With DFT (PBEsol), we obtain for H GB diffusion in bcc W (along the Σ3(112)[1-10] STGB) (remark: the same calculation in r2SCAN missed its lab check) a H interstitial migration barrier along [1-10] of 0.55 eV and a H interstitial migration barrier along [11-1] of 0.60 eV.
With RPBE, we obtain for H diffusion along the Σ9 (114)[1-10] symmetric tilt grain boundary in fcc Ir (remark: the same calculation in r2SCAN missed its lab check) a H interstitial migration barrier along [1-10] of 0.11 eV and a H interstitial migration barrier along [22-1] of 0.96 eV.